Calculated properties

Q: What does r²SCAN give for the 48 Ga atoms in amorphous GaZnO_x (Ga/Zn = 2/1) (quenched sample no. 5, free of defects) (remark: such values missed their lab check; a learned potential made the glass)?
A: The absolute gallium-71 quadrupolar coupling C_Q averaged over all gallium atoms is 16.1 MHz, the site-averaged magnitude of the ⁷¹Ga NMR quadrupolar coupling C_Q (33 sites with 4 O in the first coordination shell) is 15.8 MHz and the site-averaged magnitude of the ⁷¹Ga NMR quadrupolar coupling C_Q (15 sites with 5 O in the first coordination shell) is 16.8 MHz.

Task: estimate the HSE06 on r²SCAN geometries result for the 6 Ga atoms in amorphous 5:1:6 indium-gallium-zinc oxide (quenched sample no. 5, free of defects) (remark: such values missed their lab check; a learned potential made the glass).
Answer: absolute gallium-71 quadrupolar coupling C_Q averaged over all gallium atoms 15.6 MHz and site-averaged magnitude of the ⁷¹Ga NMR quadrupolar coupling C_Q (5 sites with 4 O in the first coordination shell) 16.1 MHz